According to harmonic transition-state theory on r2SCAN+rVV10//rev-vdW-DF2, the reaction AlH(N(CH3)2)* → Al(N(CH3)2)* + H* on Al-terminated θ-CuAl2(001) (remark: the same calculation in rev-vdW-DF2 missed its lab check on barriers) has a log10(k<sub>1</sub>/s⁻¹), forward step, T = 200 °C of 2.1, a log10(k<sub>1</sub>/s⁻¹), forward step, T = 300 °C of 4.0, a log10(k<sub>1</sub>/s⁻¹), forward step, T = 400 °C of 5.3 and a log10(k<sub>rev</sub>/s⁻¹) at 300 °C, per site at unit coverages of 8.3.
At the harmonic transition-state theory on optB88-vdW//rev-vdW-DF2 level, the reaction BBB* → B2* + B* on Ir(211) (remark: the same calculation in rev-vdW-DF2 missed its lab check on barriers; the saddle has no imaginary mode on a rigid slab; the surface itself rearranges; the barrier may be too low, as DFT didn't follow the whole path) shows a log10(k<sub>1</sub>/s⁻¹), forward step, T = 200 °C of 11.8, a log10(k<sub>1</sub>/s⁻¹), forward step, T = 300 °C of 11.9, a log10(k<sub>1</sub>/s⁻¹), forward step, T = 400 °C of 12.0 and a log10(k<sub>rev</sub>/s⁻¹) at 300 °C, per site at unit coverages of 4.3.